Calculations on Ga2BP3 in P3m1 (+2.4% [0001] uniaxial strain) with PBEsol on HSE06 bands + SOC yield a p-type carrier mobility at room temperature (orientational average) of 446.8 cm2/V·s, a μ_h along the stress axis at room temperature of 192.9 cm2/V·s and a mean hole mobility transverse to the applied stress at room temperature of 573.8 cm2/V·s. With PBEsol on HSE06 bands + SOC, we obtain for MgAl2GeN4 in I-42m (remark: doubtful) a p-type carrier mobility at room temperature (orientational average) of 16.42 cm2/V·s, a hole drift mobility μ_p (⊥ c, T = 300 K) of 16.32 cm2/V·s, a μ_h,c (300 K) of 16.63 cm2/V·s, a hole mobility at room temperature averaged over directions in the strained plane of 16.47 cm2/V·s and a μ_p normal to the strained plane at room temperature of 16.32 cm2/V·s. With PBEsol on HSE06 bands + SOC, we obtain for 2H-tungsten diselenide in P6_3/mmc (-1% [11-20] uniaxial strain) a p-type carrier mobility at room temperature (orientational average) of 393.1 cm2/V·s, a μ_h along the stress axis at room temperature of 426.2 cm2/V·s and a mean hole mobility transverse to the applied stress at room temperature of 376.5 cm2/V·s. When WSe2 (P63/mmc) is measured, the hole mobility is 200 cm²/(V s) (single crystal, 1e+17 carriers per cm³, p-type, as-grown). Calculations on Ti2Pt2GeSi in P-4m2 (-1.2% biaxial strain in the (001) plane) with PBEsol on HSE06 bands + SOC yield a p-type carrier mobility at room temperature (orientational average) of 98.76 cm2/V·s, a hole mobility at room temperature averaged over directions in the strained plane of 104.1 cm2/V·s and a μ_p normal to the strained plane at room temperature of 88.02 cm2/V·s. With PBEsol on HSE06 bands + SOC, we obtain for tetragonal PTO a p-type carrier mobility at room temperature (orientational average) of 61.21 cm2/V·s, a hole drift mobility μ_p (⊥ c, T = 300 K) of 76.33 cm2/V·s, a μ_h,c (300 K) of 30.96 cm2/V·s, a μ_h along the stress axis at room temperature of 76.33 cm2/V·s and a mean hole mobility transverse to the applied stress at room temperature of 53.65 cm2/V·s. Calculations on ZrAuGa in F-43m with PBEsol on HSE06 bands + SOC (remark: doubtful) yield a p-type carrier mobility at room temperature (orientational average) of 68.96 cm2/V·s. Calculations on SnSiGe2 in P-4m2 (-1.5% biaxial strain in the (001) plane) with PBEsol on HSE06 bands + SOC (remark: doubtful) yield a p-type carrier mobility at room temperature (orientational average) of 3906 cm2/V·s and a μ_p normal to the strained plane at room temperature of 3715 cm2/V·s. Calculations on GaAl2BP4 in Pmm2 (at 1.5 GPa) with PBEsol on HSE06 bands + SOC yield a p-type carrier mobility at room temperature (orientational average) of 336.6 cm2/V·s. Calculations on TiSiC2 in P-4m2 (-1.5% [110] uniaxial strain) with PBEsol on HSE06 bands + SOC (remark: doubtful) yield a p-type carrier mobility at room temperature (orientational average) of 139.6 cm2/V·s and a mean hole mobility transverse to the applied stress at room temperature of 178.0 cm2/V·s. Calculations on LiYRhBi in F-43m with PBEsol on HSE06 bands + SOC yield a p-type carrier mobility at room temperature (orientational average) of 253.0 cm2/V·s. With PBEsol on HSE06 bands + SOC, we obtain for wurtzite boron arsenide in P6_3mc (-3% [0001] uniaxial strain) (remark: doubtful) a p-type carrier mobility at room temperature (orientational average) of 5209 cm2/V·s, a μ_h along the stress axis at room temperature of 3347 cm2/V·s and a mean hole mobility transverse to the applied stress at room temperature of 6141 cm2/V·s. Calculations on GeSi7 in P3m1 (-1% (10-10) biaxial strain) with PBEsol on HSE06 bands + SOC (remark: doubtful) yield a p-type carrier mobility at room temperature (orientational average) of 2854 cm2/V·s and a μ_p normal to the strained plane at room temperature of 1496 cm2/V·s. Calculations on CsGeAs in P3m1 with PBEsol on HSE06 bands + SOC yield a p-type carrier mobility at room temperature (orientational average) of 332.8 cm2/V·s, a hole drift mobility μ_p (⊥ c, T = 300 K) of 313.5 cm2/V·s and a μ_h,c (300 K) of 371.5 cm2/V·s. Calculations on InGa3N4 in Pmm2 (at p = 8 GPa) with PBEsol on HSE06 bands + SOC (remark: doubtful) yield a p-type carrier mobility at room temperature (orientational average) of 75.51 cm2/V·s. Calculations on Al2BP3 in I-4m2 (under +6.75% shear between [110] and [001]) with PBEsol on HSE06 bands + SOC yield a p-type carrier mobility at room temperature (orientational average) of 378.4 cm2/V·s. With PBEsol on HSE06 bands + SOC, we obtain for TaIrGe in F-43m (+1.6% (110) biaxial strain) a p-type carrier mobility at room temperature (orientational average) of 97.51 cm2/V·s, a hole mobility at room temperature averaged over directions in the strained plane of 88.12 cm2/V·s and a μ_p normal to the strained plane at room temperature of 116.3 cm2/V·s. Calculations on barium disulfide (BaS2) in I4/mcm with PBEsol on HSE06 bands + SOC yield a p-type carrier mobility at room temperature (orientational average) of 26.53 cm2/V·s, a hole drift mobility μ_p (⊥ c, T = 300 K) of 35.03 cm2/V·s and a μ_h,c (300 K) of 9.534 cm2/V·s. Calculations on BeZn2Te3 in P3m1 with PBEsol on HSE06 bands + SOC yield a p-type carrier mobility at room temperature (orientational average) of 252.9 cm2/V·s, a hole drift mobility μ_p (⊥ c, T = 300 K) of 319.6 cm2/V·s and a μ_h,c (300 K) of 119.6 cm2/V·s. Calculations on GaAlP2 in R3m (-0.75% (0001) biaxial strain) with PBEsol on HSE06 bands + SOC (remark: doubtful) yield a p-type carrier mobility at room temperature (orientational average) of 197.8 cm2/V·s and a μ_p normal to the strained plane at room temperature of 80.22 cm2/V·s. Calculations on TiSi3C4 in P3m1 (+1.6% [1-100] uniaxial strain) with PBEsol on HSE06 bands + SOC yield a p-type carrier mobility at room temperature (orientational average) of 163.6 cm2/V·s, a μ_h along the stress axis at room temperature of 82.48 cm2/V·s and a mean hole mobility transverse to the applied stress at room temperature of 204.2 cm2/V·s. Calculations on Ge2Si in I-4m2 (under +3% shear between [001] and [110]) with PBEsol on HSE06 bands + SOC yield a p-type carrier mobility at room temperature (orientational average) of 4340 cm2/V·s. Calculations on AlBAs2 in R3m with PBEsol on HSE06 bands + SOC (remark: doubtful) yield a p-type carrier mobility at room temperature (orientational average) of 705.8 cm2/V·s, a hole drift mobility μ_p (⊥ c, T = 300 K) of 949.3 cm2/V·s, a μ_h,c (300 K) of 218.9 cm2/V·s, a μ_h along the stress axis at room temperature of 949.3 cm2/V·s and a mean hole mobility transverse to the applied stress at room temperature of 584.1 cm2/V·s. Calculations on zinc-blende MgSe in F-43m with PBEsol on HSE06 bands + SOC (remark: doubtful: a label or description may not fit the structure that was computed) yield a p-type carrier mobility at room temperature (orientational average) of 15.23 cm2/V·s. With PBEsol on HSE06 bands + SOC, we obtain for GeSi5 in P3m1 a p-type carrier mobility at room temperature (orientational average) of 987.0 cm2/V·s, a hole drift mobility μ_p (⊥ c, T = 300 K) of 1153 cm2/V·s, a μ_h,c (300 K) of 654.9 cm2/V·s, a hole mobility at room temperature averaged over directions in the strained plane of 1153 cm2/V·s and a μ_p normal to the strained plane at room temperature of 654.9 cm2/V·s. With PBEsol on HSE06 bands + SOC, we obtain for AlB3P4 in Cm (-0.8% (010) biaxial strain) (remark: doubtful) a p-type carrier mobility at room temperature (orientational average) of 805.4 cm2/V·s, a hole mobility at room temperature averaged over directions in the strained plane of 388.8 cm2/V·s and a μ_p normal to the strained plane at room temperature of 1639 cm2/V·s. Calculations on beryllium selenide (BeSe) in P-3m1 with PBEsol on HSE06 bands + SOC yield a p-type carrier mobility at room temperature (orientational average) of 195.3 cm2/V·s, a hole drift mobility μ_p (⊥ c, T = 300 K) of 267.8 cm2/V·s and a μ_h,c (300 K) of 50.34 cm2/V·s. With PBEsol on HSE06 bands + SOC, we obtain for BSe in R-3m (+1% biaxial strain in the (0001) plane) (remark: doubtful) a p-type carrier mobility at room temperature (orientational average) of 347.4 cm2/V·s and a μ_p normal to the strained plane at room temperature of 586.5 cm2/V·s. Calculations on wurtzite beryllium sulfide (at p = 16 GPa) with PBEsol on HSE06 bands + SOC yield a p-type carrier mobility at room temperature (orientational average) of 347.3 cm2/V·s, a hole drift mobility μ_p (⊥ c, T = 300 K) of 398.6 cm2/V·s and a μ_h,c (300 K) of 244.9 cm2/V·s.